Calculated properties

* monoclinic MoTaC [C2/m]: r2SCAN meta-GGA bulk modulus 272 GPa
* monoclinic GaLi5Ge2O8 [P21]: r2SCAN meta-GGA bulk modulus 80 GPa
* Cs8Mo3O12(AsO4) [P1]: r2SCAN+U bulk modulus 22 GPa
* CsTi3O6 [Cmcm]: r2SCAN meta-GGA bulk modulus 64 GPa
* Co2FeSi [Fm-3m]: r2SCAN meta-GGA bulk modulus 227 GPa
* hexagonal GaHf2 [P63/mmc]: r2SCAN meta-GGA bulk modulus 123 GPa
* cubic Ni16Si7PoO32 [P-43m]: r2SCAN+U bulk modulus 210 GPa
* trigonal MoCr2O6 [P321]: r2SCAN+U bulk modulus 206 GPa